Computed values

Q: What does DFT (r2SCAN) give for an O atom (bonded to 2 In and 1 Ga; 2.79 Å from the defect) at an O vacancy holding one H (charge -1; as H on metal; the missing O was bonded to 4 In; nearest metals In at 2.0 Å, In at 2.1 Å, In at 2.2 Å, In at 2.8 Å and Ga at 3.3 Å) in non-crystalline In-Ga oxide of metal composition In:Ga = 1:2 (remark: such values missed their lab check; a learned potential made the glass; metals trap two of the electrons, and in HSE06 such forms are almost never as stable as charge +1)?
A: The quadrupole coupling C_Q of ¹⁷O is 4.63 MHz and the field-gradient asymmetry η is 0.80.

Task: estimate the PBEsol (partly with r²SCAN force constants) + T-matrix and Boltzmann transport result for the N_Si defect in Si (charge state +1, free-carrier scattering neglected, defect concentration 1 × 10²⁰ cm⁻³) (remark: the same calculation in r2SCAN missed its lab check on dopants that give free carriers).
Answer: lattice thermal conductivity at 300 K (free paths limited by boundaries to 20 nm) 12.2 W/(m K), lattice thermal conductivity at 300 K (free paths limited by boundaries to 100 nm) 25.2 W/(m K) and lattice thermal conductivity at 300 K (free paths limited by boundaries to 1000 nm) 49.2 W/(m K)

Q: What does r²SCAN+rVV10 give for a surface O atom (bonded to H and Hf, and to Hf of the adsorbate; donating an H bond to I; 0.1 Å above the adsorbate-free surface's top heavy atom) beside the adsorbed product of the step O-H* + HfI4 → O-HfI3* + HI on (-111)-oriented monoclinic HfO2 after surface hydroxylation (2.3 × 10¹⁴ terminal and 2.3 × 10¹⁴ bridging OH groups/cm²) (θ = 0.76 nm⁻²) (remark: the product may have lower forms)?
A: The bond length O-H is 0.97 Å, the bond length O-Hf is 2.24 Å, the bond length O-Hf (to the adsorbate) is 2.09 Å and the hydrogen-bond length from H to its acceptor (donated to I) is 2.71 Å.

Task: estimate the DFT (r2SCAN) result for hexagonal SiC in P6_3mc (4H, (10-10)[0001] shear, all other stress components relaxed).
Answer: strain normal to the plane (at 1.4% shear strain) 0.0 %, strain normal to the plane (at 3.5% shear strain) 0.0 %, strain normal to the plane (at 7% shear strain) -0.1 %, strain normal to the plane (at 10.5% shear strain) -0.3 %, strain normal to the plane (at 14% shear strain) -0.6 % and strain normal to the plane (at 17.5% shear strain) -0.9 %

Task: estimate the CCSD(T)//ωB97X-D3(BJ) result for the gas-phase dissociative ionization e⁻ + B(OEt)2 → B(OEt)⁺ + OEt + 2 e⁻ (remark: not checked against measurements; a structure keeps a stray imaginary mode).
Answer: thermochemical threshold energy at 0 K 12.38 eV

Q: What does rev-vdW-DF2 on r²SCAN+rVV10 geometries give for the reaction P-O + NH3 → P-NH2 + H-O of one molecule with one P-O bond in phosphosilicate glass with one P to eight Si (modelled as Si32P4O74) (at one 1.58 Å bond picked for a low product, with the attacked P bonded to 4 O, and the leaving O to 1 P and 1 Si at an angle of 147° to the bond) (remark: not checked against measurements; the glass is a bond-switching model; other bonds change too)?
A: The energy of the molecule beside the bond before it reacts (relative to the free gas and the empty glass) is -0.42 eV.

Q: What does B3LYP-D4/C-PCM give for the fourth intermediate in the aqueous cleavage of the Si-O bond of SiF3-OB(OH)3⁻ (a cluster model of borosilicate glass) by HF (3 further explicit waters, etchant at 1 mol/L, associative path; at this point: adduct)?
A: The Si-O distance (bond to the leaving group) is 1.908 Å.

Task: estimate the PBEsol ΔSCF on r²SCAN geometries result for the As_B defect in c-BAs (charge 0, atom: As with 3 B at 2.05 Å and 1 As at 2.40 Å, bonded to the defect's own As) (remark: such values missed their lab check; less sure, as charge may have moved towards the hole).
Answer: core-level As 3d binding-energy shift (relative to the perfect crystal) 0.02 eV

Task: estimate the LAK on r²SCAN geometries result for an O atom (bonded to 2 In and 1 Ga; 1.74 Å from the defect) at an O vacancy holding two H (charge +2; as one H on metal and a hydroxyl; the missing O was bonded to 3 In; nearest metals In at 2.0 Å, In at 2.2 Å, In at 2.2 Å, Ga at 3.0 Å and Zn at 3.1 Å) in amorphous In-Ga-Zn oxide (In:Ga:Zn = 4:2:3) (remark: such values missed their lab check; a learned potential made the glass).
Answer: quadrupole coupling C_Q of ¹⁷O 3.86 MHz

Q: What does LAK with a full core hole on r²SCAN geometries give for an O atom (neighbours Ga at 1.81 Å (which has 4 O), Ga at 1.90 Å (4 O), In at 2.14 Å (6 O)) in underdense amorphous InGaZnO4 of density 5.53 g/cm³ (defect-free, melt-quenched sample 1, broadened by 1 eV, energy scale aligned to the experimental peak of ZnO) (remark: not checked against measurements; a learned potential made the glass)?
A: The peak cross-section of the O K-edge absorption (1st of 4 peaks) is 0.88 Mb, the peak cross-section of the O K-edge absorption (2nd of 4 peaks) is 1.10 Mb, the peak cross-section of the O K-edge absorption (3rd of 4 peaks) is 0.72 Mb and the peak cross-section of the O K-edge absorption (4th of 4 peaks) is 0.33 Mb.

Task: estimate the HSE06 on r²SCAN+rVV10 geometries result for Hf0.5Zr0.5O2, polar orthorhombic phase (Pca21) (film constrained in plane to the (001) net of the polar phase, biaxially strained by -1%, own lowest-energy orientation, alloy modeled by one Hf16Zr16O64 SQS) (remark: not checked against measurements).
Answer: theoretical band gap 5.74 eV

Task: estimate the RPBE result for the Σ59 (553)[1-10] symmetric tilt grain boundary in CsCl-type RhAl (remark: not checked against measurements).
Answer: grain boundary energy 1.361 J/m²

Task: estimate the rev-vdW-DF2 result for an adlayer of atomic B on Mo(110) (1.12 nm² cell) (remark: lies above a mixture of thinner and denser layers in rev-vdW-DF2).
Answer: work function (2.7 per nm²) 5.09 eV, mean Bader charge per adsorbate (2.7 per nm²) -0.49 e, work function (8.0 per nm²) 5.07 eV, mean Bader charge per adsorbate (8.0 per nm²) -0.41 e, work function (14.3 per nm²) 5.65 eV and mean Bader charge per adsorbate (14.3 per nm²) -0.32 e

Q: What does DFT (r2SCAN) give for the F_O defect in a-In-Ga-Zn-O with a cation ratio of In:Ga:Zn = 3:1:2 (charge +1, as a fluoride ion, with F bonded to Zn at 2.00 Å, Zn at 2.30 Å, Ga at 2.30 Å, In at 2.30 Å) (remark: a learned potential made the glass)?
A: The highest harmonic wavenumber of the defect's atoms, with the host held is 356 cm-1 and the Bader charge of that F is -0.79 e.

Q: What does DD-PBE0 on HSE06 geometries give for the Va_O–C_Si complex in alpha-quartz SiO2 (charge +1, spin 1/2, about C1 symmetry, nucleus: Si with 3 O at 1.62 Å, with the most spin) (remark: this charge is never the stable one)?
A: The net spin on the atom (in its Voronoi cell) is 0.706 electrons.

Q: What does r²SCAN-D4//ωB97X-D3(BJ) give for the gas-phase dissociative electron attachment e⁻ + SiMe3(dmp) → SiMe3 + dmp⁻ (dmp: 3-dimethylaminopropyl) (remark: not checked against measurements)?
A: The thermochemical threshold energy at 0 K is 3.59 eV.

Task: estimate the TASK on r²SCAN geometries result for InGaZnO4 in the R3m structure with 25% Al occupancy of the Zn positions (dopant density 3.1×10²¹ cm⁻³) (ordered uncharged dopants in a crystal with separate gallium and zinc layers, r2SCAN-optimized lattice of the undoped material, spin-orbit effects ignored) (remark: not checked against measurements; the valence band edge is ill-defined).
Answer: shift on doping of the lowest level into which the valence band edge splits -0.945 eV, spectral weight of the lowest level into which the valence band edge splits 14 %, shift on doping of the second-lowest level into which the valence band edge splits -0.425 eV and spectral weight of the second-lowest level into which the valence band edge splits 50 %

Q: What does ωB97M-V//r²SCAN+rVV10 give for the reaction N-H* + MoF6 → N-MoF5* + HF on AlN(0001) with a mixed 3:1 NH2:NH3 termination, one group on every top Al atom (1.00 nm² supercell) (remark: r2SCAN+rVV10 missed its lab check on barriers; a lower path may exist; a proton moves first, over the path's highest saddle; includes a surface proton's move; other bonds change too; the polar slab has an unscreened field)?
A: The activation barrier (from the adsorbed state) is 0.52 eV.

Task: estimate the PBE0-D3(BJ)//ωB97X-D3(BJ) result for the gas-phase ion-pair formation e⁻ + HfPh(OMe)3 → HfPh(OMe)2⁺ (rearranged) + OCH3⁻ + e⁻ (remark: not checked against measurements).
Answer: thermochemical threshold energy at 0 K 9.39 eV

Q: What does r²SCAN+rVV10 give for the band of the bend of GeH bonded to two Ge and Si (2 modes per cell) at the reacting site after the step Si-H* + Hf(NMe2)4 → Si-Hf(NMe2)3* + HNMe2 on Si0.5Ge0.5(100)-(2×1):H (one H bonded to each dimer atom) (cell area 1.2 nm²) (remark: one random arrangement of the alloy; the product may have lower forms)?
A: The harmonic wavenumber of the band's lowest mode is 569 cm-1 and the harmonic wavenumber of the band's highest mode is 601 cm-1.

Q: What does rev-vdW-DF2//r²SCAN+rVV10 give for the reaction MoCl5 → MoCl4* + Cl* on bare Ru(0001) (1.01 nm² cell) (remark: not checked against measurements)?
A: The reaction energy (from the separated reactants to the adsorbed products, with the surface annealed) is -5.88 eV.

Q: What does HSE06 on r²SCAN geometries give for heavily doped Si (Fd-3m) with B substituting for 1.85% of the host atoms (9.2×10²⁰ cm⁻³) (neutral dopants in a periodic supercell, undoped r2SCAN lattice parameters, without SOC) (remark: not checked against measurements)?
A: The Fermi level below the valence band edge is 0.294 eV and the Fermi level below the conduction band edge is 1.391 eV.

Task: estimate the RPBE//rev-vdW-DF2 result for the reaction Al(C2H5)2* + TiF4* → Al(C2H5)2F* + TiF3* on Al-terminated Al3Ti(110) (remark: this method puts whole depositions too far uphill).
Answer: reaction energy (each species adsorbed separately) 0.56 eV

Task: estimate the HSE06+D3(BJ)//r²SCAN+rVV10 result for Rh_n (n = 2) on a fluorinated α-Al2O3(0001) slab with 15.3 bridging F per nm² (most stable configuration found, no reaction with the surface) (remark: the same calculation in r2SCAN+rVV10 missed its lab check; the flat form isn't level).
Answer: binding energy per atom against isolated adatoms (positive if bound) 0.77 eV, energy to detach one atom as an isolated adatom 1.54 eV and binding energy per atom against free atoms (positive if bound) 1.12 eV